Computed values

Calculations on SnO2 (tetragonal, P42/mnm) with 2.08% Ti occupancy of the Sn site (5.7×10²⁰ cm⁻³) (periodic array of neutral dopants, at the undoped r2SCAN lattice, no spin-orbit coupling) with r2SCAN (remark: not checked against measurements) yield a mean energy of the third-lowest Ti d level in the conduction band (above the valence band edge) of 5.33 eV, a bottom of the third-lowest Ti d level in the conduction band (above the valence band edge) of 4.84 eV, a top of the third-lowest Ti d level in the conduction band (above the valence band edge) of 5.60 eV, a filling of the third-lowest Ti d level in the conduction band of 0.0 % and a share on Ti of the third-lowest Ti d level in the conduction band of 33 %.